First-principles data

r2SCAN+rVV10 run on SnPdSe4 (P2/m, #10) finished: formation energy from the elements = -0.38 eV per atom
r2SCAN+rVV10 run on ordered K1.5Na0.5ThTe3 (C2/m, #12) finished: formation energy from the elements = -1.41 eV per atom
r2SCAN+rVV10 run on PdAg2Cl5 (Cmcm, #63) finished: formation energy from the elements = -0.66 eV per atom
r2SCAN run on PbNa2F6 (P42/mnm, #136) finished: formation energy from the elements = -2.58 eV per atom
r2SCAN run on HfNbNi14 (P4/mmm) finished: formation energy from the elements = -0.14 eV per atom
r2SCAN+U run on NaNi2IO6 (R3) finished: formation energy from the elements = -1.05 eV per atom
r2SCAN+rVV10 run on SnCdHgSe4 (I-4, #82) finished: formation energy from the elements = -0.46 eV per atom
r2SCAN run on Al7Pd2Zr3 (R-3m, #166) finished: formation energy from the elements = -0.72 eV per atom
r2SCAN+U run on Sn2FeF6 (P21/c, #14) finished: formation energy from the elements = -2.42 eV per atom
r2SCAN run on In3IrRh2Y3 (P-62m, #189) finished: formation energy from the elements = -0.81 eV per atom
r2SCAN run on AgGdSeS (P21, #4) finished: formation energy from the elements = -1.47 eV per atom
r2SCAN+rVV10 run on ordered K2Sn0.5Si0.5Se3 (P1, #1) finished: formation energy from the elements = -1.08 eV per atom
r2SCAN run on IrFeY (Imma, #74) finished: formation energy from the elements = -0.59 eV per atom
r2SCAN run on SrRh6B4 (P6/mmm) finished: formation energy from the elements = -0.47 eV per atom
r2SCAN run on IrVTi3 (Pm-3m, #221) finished: formation energy from the elements = -0.49 eV per atom
r2SCAN run on CrGd4OS6 (Cc, #9) finished: formation energy from the elements = -2.30 eV per atom